Simulation summary

Within r2SCAN+rVV10, one Se atom on free-standing monolayer h-BN with a four-atom hole (one N and its three neighbours) whose 6 rim atoms are replaced by O (at the transition state for passing through) (remark: within the noise) is found to have a guest-only harmonic frequency, 3rd highest mode (sheet fixed, imaginary shown negative) of -73 cm-1.
one H atom on free-standing monolayer h-BN with a four-atom hole (one N and its three neighbours) whose 6 rim atoms each carry one H (at the transition state for passing through) was studied in r2SCAN+rVV10 (remark: changing places with one of the sheet's atoms may be far easier), where its harmonic wavenumber ν̃ of the highest-frequency guest mode (rigid membrane) equals 566 cm-1, its 2nd highest harmonic wavenumber of the guest with the sheet frozen equals 424 cm-1 and its guest-only harmonic frequency, 3rd highest mode (sheet fixed, imaginary shown negative) equals -256 cm-1.
Within r2SCAN+rVV10, one Br atom on free-standing graphene with a divacancy whose 4 rim atoms are replaced by N and O in turn (at the transition state for passing through) (remark: bonds of the sheet break open; within the noise) is found to have a 3rd highest guest harmonic frequency in the rigid-membrane approximation of 51 cm-1.
Within r2SCAN+rVV10, one H atom on free-standing graphene with a divacancy rebuilt as three pentagons and three heptagons (where it lands) is found to have a harmonic wavenumber ν̃ of the highest-frequency guest mode (rigid membrane) of 2816 cm-1, a 2nd highest harmonic wavenumber of the guest with the sheet frozen of 1158 cm-1 and a 3rd highest guest harmonic frequency in the rigid-membrane approximation of 1050 cm-1.